Computed values

monoclinic ZnGeAsP in Cc, C-on-As substitution, Δμ at the growth limit of lowest defect ΔH_f by r2SCAN with HSE06 band edges -> formation energy with Fermi level in mid gap 1.91 eV
orthorhombic SrMgSi in Pnma, Li-on-Mg substitution, Δμ at the growth limit of lowest defect ΔH_f by r2SCAN with HSE06 band edges -> formation energy with Fermi level at valence band top (charge 0) 0.13 eV, formation energy with Fermi level at valence band top (charge -1) 0.14 eV